Computed values

Compound  Space group  Functional  Remark  Magnetic moment [μB/atom]
Lu3Th  P63/mmc  r²SCAN  the magnetic order is undecided  0.23
cubic In2NY6  Fm-3m, cubic  r²SCAN  the magnetic order is undecided  0.07
monoclinic Ba5Cd2O2Sb4  C2/m, monoclinic  r2SCAN+rVV10  -  0.00
defect chalcopyrite mercury selenogallate  -  r²SCAN  -  0.00
Ru2SeS3  P21  r2SCAN+rVV10  -  0.00
tetragonal Ba2HfO4  I4/mmm, tetragonal  r2SCAN+rVV10  -  0.00
orthorhombic Ba2Si3Zn  Fmmm, orthorhombic  r²SCAN  -  0.00
cubic indium monobismuthide  F-43m, cubic  GGA-PBEsol  -  0.00
trigonal AlFeO6Te  P-31c, trigonal  r2SCAN+U  -  0.00
monoclinic LuAM  P21/c, monoclinic  r2SCAN0  -  0.00
orthorhombic NiThY2  Pnma, orthorhombic  r²SCAN  -  0.21
trigonal Ir2KO6  P-31m, trigonal  r²SCAN  the magnetic order is undecided  0.00
1T-vanadous chloride  P-3m1, trigonal  r2SCAN+rVV10  -  0.00
orthorhombic As3Nb4  Cmcm, orthorhombic  r2SCAN+rVV10  -  0.00
tetragonal Ba3Nb2O7  I4/mmm, tetragonal  HSE06  -  0.03
rhombohedral InSn4Te5  R-3m, rhombohedral  r²SCAN  -  0.00
orthorhombic Ga8Sr3  Immm, orthorhombic  r²SCAN  -  0.00
Ho3GaS6  Cmc21  r²SCAN  4f moments left out  0.00
orthorhombic FeO5SbSr  Pbam, orthorhombic  r2SCAN+U  -  0.00
monoclinic O5PaV  C2/c, monoclinic  r2SCAN+rVV10  -  0.00
orthorhombic Fe4Ge4Zr3  Immm, orthorhombic  r²SCAN  -  0.00
cubic ordered CdTe0.25S0.75  P-43m, cubic  r2SCAN+rVV10  -  0.00
tetragonal AlBCu2S4  I-4, tetragonal  r²SCAN  -  0.00
tetragonal Ir2PrTi2  I4/mmm, tetragonal  r²SCAN  4f moments left out  0.00
monoclinic dimagnesium diborate  -  r²SCAN  -  0.00
schafarzikite-type zinc antimonite  -  r2SCAN+rVV10  -  0.00
scheelite lutetium vanadate  -  r²SCAN  -  0.00
tetragonal PdSb3Zr2  P-4m2, tetragonal  r2SCAN+rVV10  -  0.00
monoclinic Ba2CaN2Sn2  P21/m, monoclinic  r²SCAN  -  0.00
orthorhombic AuCs3Si4  Pmmn, orthorhombic  r²SCAN  -  0.00
rhombohedral AlPSeZn  R3m, rhombohedral  HSEsol  -  0.00
triclinic Cs2O2Pb  P-1, triclinic  r2SCAN+rVV10  -  0.00